orthorhombic VTiC₂ (Imma) was studied in PBE, where its formation energy equals -0.7 eV per atom.
cubic double perovskite Pb₂ScSbO₆ was studied in PBE, where its conduction-band effective mass equals 0.31 m_e.
Within PET-OMat-S (machine-learned potential), monoclinic PbSi₅C₂Ge₄ (Cm) is found to have an arithmetic mean of the Voigt and Reuss shear moduli of 54.19 GPa, a polycrystalline Young's modulus (Hill) of 133.2 GPa, an isotropic Poisson ratio (VRH) of 0.229, a polycrystalline longitudinal sound velocity of 5.656 km/s, a transverse sound velocity v_t of the polycrystalline aggregate of 3.353 km/s and an elastic Debye temperature θ_D of 414.3 K.
Within PBEsol, monoclinic As₃SbSeTe₅ (Cm) (remark: doubtful: the gap is so narrow that the bands may be inverted) is found to have a conduction-band effective mass of 0.12 m_e.
tetragonal Cu₂Sc (I4/mmm) was studied in PET-OMat-S (machine-learned potential), where its formation energy equals -0.3 eV per atom.
trigonal ordered TiS₀.₇₅Se₁.₂₅ (P3m1) was studied in rev-vdW-DF2, where its density of states within about 0.4 eV of the Fermi energy equals 0.302 states/eV per atom.
Within GLLB-SC, rhombohedral Sb₂STe₂ (R3m) is found to have a direction-averaged hole mass m_h (harmonic mean) of 0.135 m_e.
PbCdSeTe (R3m) was studied in r²SCAN+rVV10+SOC, where its calculated bandgap equals 0.5 eV.